DFT results

Task: estimate the r²SCAN+rVV10 result for a Pca2_1 HfO₂ (011) slab in vacuum (4 cation layers) (P ∥ c, F⁻(ads) on the P+ face and substitutional F_O on the P− face, 1 of each per 37 Å² cell) (remark: not checked against measurements).
Answer: polar displacement in the film's middle as a share of the bulk's (along the bulk's direction) 93 %, polar displacement of the cations relative to the anions in the film's middle (in-plane magnitude) 0.217 Å and polar displacement of the cations relative to the anions in the film's middle (toward the positive face) 0.163 Å

Q: What does r²SCAN+rVV10 give for a Pca2_1 ZrO₂ (101) slab in vacuum (8 cation layers) (polar axis along c, under -1.5% biaxial strain, 1 OH⁻ adsorbed on the positive surface and 1 H⁺ on the negative surface per 36 Å² cell) (remark: not checked against measurements)?
A: The polar displacement in the film's middle as a share of the bulk's (along the bulk's direction) is 110 %, the polar displacement of the cations relative to the anions in the film's middle (in-plane magnitude) is 0.231 Å and the polar displacement of the cations relative to the anions in the film's middle (toward the positive face) is 0.241 Å.

Q: What does r²SCAN+rVV10 give for a free-standing (111) film of 5 cation layers cut from polar orthorhombic (Pca21) Hf0.5Zr0.5O2 (polar axis c, Hf and Zr in alternate planes, with 1 × (O added as a peroxide) on each face per 45 Å² cell) (remark: not checked against measurements)?
A: The polar displacement in the film's middle as a share of the bulk's (along the bulk's direction) is 75 %, the polar displacement of the cations relative to the anions in the film's middle (in-plane magnitude) is 0.218 Å and the polar displacement of the cations relative to the anions in the film's middle (toward the positive face) is 0.062 Å.